Calculated properties

Fm-3m NbN(100) on Amm2 BaTiO3(100)
functional: r²SCAN+rVV10 with HSE06 band edges
remark: this method failed a lab check: a barrier's change between two metals on one substrate
n-type SBH: 0.17 eV
p-type SBH: 3.35 eV